Simulation summary

DFT (PBE) predicts that the (010) facet of Al4 As3 P1 in Cm, No. 8 (10.0 Å slab) has a surface energy of 0.7 J/m2.